DFT results

crystal & space group & system & method & remark & result \\
\hline
h-BN & P63/mmc & vacancy of B, at the measured lattice, charge 0, spin 1/2, about C2v symmetry, nucleus: B with 3 N at 1.40 to 1.45 Å, 1.4 Å from the atom with the most spin, mean of 2 alike & HSE06 & may be spin-contaminated & boron-11 quadrupole coupling constant (QCC) 3.50 MHz; EFG asymmetry parameter η 0.17; Voronoi atomic spin population ρ 0.005 electrons; s-orbital spin population in the atom's PAW sphere -0.002 electrons; p-projected spin magnetization within the atom's PAW sphere -0.003 electrons \\
GaN & - & boron replacing gallium complexed with magnesium replacing gallium, charge 0, spin 1/2, about C1 symmetry, nucleus: B with 3 N at 1.48 to 1.55 Å, part of the defect, 2.79 Å from the atom with the most spin & HSE06 & - & boron-11 quadrupole coupling constant (QCC) 3.63 MHz; EFG asymmetry parameter η 0.20; Voronoi atomic spin population ρ 0.000 electrons; p-projected spin magnetization within the atom's PAW sphere -0.005 electrons \\